Simulation summary

Calculations on tetragonal TaW3Mo2 in P4/mmm, no. 123 with r2SCAN yield a K0 of 283 GPa.

Calculations on orthorhombic PtPd2Cu in Cmcm, no. 63 with PET-OMAD-S (machine-learned potential) yield a K0 of 197 GPa.